Formula	Case	Theory	Minimum principal value of the onsite force-constant tensor Φ_ii of the magnesium atom [eV/Å²]	Middle eigenvalue of the on-site force-constant matrix of Mg [eV/Å²]	Mg self-force constant along the stiffest principal axis [eV/Å²]
rutile tin dioxide	Mg_Sn defect, charge state -1, 1 unpaired electron	DFT-HSE06	7.6	11.8	12.5